Simulation summary

SevenNet-0 (machine-learned potential) run on Hf2Ta5C7 (#139) finished: softest optical mode frequency at q = 0 (negative if unstable) = 49.07 cm-1
DFT-PBE run on NbTa2O6 (#164), -2.4% equibiaxial strain in (0001) finished: softest optical mode frequency at q = 0 (negative if unstable) = -322.5 cm-1
DFT-PBEsol run on PbZrO3 (PZO) (#99), +0.75% equibiaxial strain in (001) finished: softest optical mode frequency at q = 0 (negative if unstable) = -61.98 cm-1
vdW-DF2 run on RuCuAl (#216), -1.5% equibiaxial strain in (111) finished: softest optical mode frequency at q = 0 (negative if unstable) = 178.2 cm-1
MACE-MPA-0 (machine-learned potential) run on MgI2 (magnesium iodide), free-standing 2D crystal finished: softest optical mode frequency at q = 0 (negative if unstable) = 59.53 cm-1
DFT-PBEsol run on Ta2O5 (Cmmm), -1.6% biaxial strain in the (001) plane finished: softest optical mode frequency at q = 0 (negative if unstable) = -85.94 cm-1
MACE-MPA-0 (machine-learned potential) run on CaCl2-type calcium bromide, -1.2% equibiaxial strain in (100) finished: softest optical mode frequency at q = 0 (negative if unstable) = 10.01 cm-1
MACE-MPA-0 (machine-learned potential) run on ordered MgS0.25Se0.25Te0.5 (#156) finished: softest optical mode frequency at q = 0 (negative if unstable) = 31.99 cm-1
GFN1-xTB (tight binding) run on Ga3PAs2 (#44), cell parameters taken from In3PAs2 finished: softest optical mode frequency at q = 0 (negative if unstable) = 70.23 cm-1
SevenNet-l3i5 (machine-learned potential) run on ordered Sn0.5Si0.5O2 (#166) finished: softest optical mode frequency at q = 0 (negative if unstable) = -116.1 cm-1
MACE-MPA-0 (machine-learned potential) run on MnCoPdPt (Pmm2) (remark: not the ground state) finished: softest optical mode frequency at q = 0 (negative if unstable) = 97.32 cm-1
MACE-MPA-0 (machine-learned potential) run on Al2InN3 (Cmc21), -1.5% biaxial strain in the (001) plane finished: softest optical mode frequency at q = 0 (negative if unstable) = 118.0 cm-1
MACE-MPA-0 (machine-learned potential) run on MnFeCo6 (#123) finished: softest optical mode frequency at q = 0 (negative if unstable) = 131.6 cm-1
DFT (LDA) run on lonsdaleite germanium (remark: doubtful: the k-mesh, or the interpolation on it, may be too coarse) finished: softest optical mode frequency at q = 0 (negative if unstable) = 48.32 cm-1
DFT (r2SCAN) run on wurtzite zinc sulphide finished: softest optical mode frequency at q = 0 (negative if unstable) = 73.07 cm-1
PET-OMat-S (machine-learned potential) run on Na2Cd3Se4 (#215) finished: softest optical mode frequency at q = 0 (negative if unstable) = 43.82 cm-1
MACE-MPA-0 (machine-learned potential) run on Ge2Sb2SeTe4 (#8) finished: softest optical mode frequency at q = 0 (negative if unstable) = -47.48 cm-1
DFT (LDA) run on HgZnS2 (P63mc) finished: softest optical mode frequency at q = 0 (negative if unstable) = 24.09 cm-1
DFT-PBEsol run on KLaSn2O6 (#123) finished: softest optical mode frequency at q = 0 (negative if unstable) = 34.52 cm-1
PET-OMat-S (machine-learned potential) run on Ir3ZnN (#221) finished: softest optical mode frequency at q = 0 (negative if unstable) = -113.3 cm-1
DFT (r2SCAN) run on TaWMoN3 (#146), +0.75% equibiaxial strain in (0001) finished: softest optical mode frequency at q = 0 (negative if unstable) = 147.8 cm-1
DFT-PBEsol run on KNa2CuO2 (#107) finished: softest optical mode frequency at q = 0 (negative if unstable) = 92.74 cm-1, mean clamped-ion dielectric constant = 3.378, polarization-averaged long-wavelength refractive index = 1.838
PET-OMat-S+D3(BJ) (machine-learned potential) run on FeB2 (Pnma), -1% biaxial strain in the (010) plane finished: softest optical mode frequency at q = 0 (negative if unstable) = 229.0 cm-1
DFT-PBEsol run on CuBi (#194), under uniaxial strain of +3.6% in the [1-100] direction, other dimensions fixed finished: softest optical mode frequency at q = 0 (negative if unstable) = 50.38 cm-1